DFT results

When the 12 O atoms (those within 4 Å of the defect) at an O vacancy (charge 0; the missing O was bonded to 1 In, 1 Ga and 2 Zn; nearest metals In at 1.9 Å, Zn at 2.0 Å, Zn at 2.2 Å, Ga at 2.3 Å and Zn at 3.6 Å) in low-density amorphous InGaZnO4 (5.53 g/cm³) is calculated with DFT-r2SCAN (remark: not checked against measurements; a learned potential made the glass), the mean O 1s ΔBE (initial state, same atoms, defective minus defect-free) is 0.09 eV.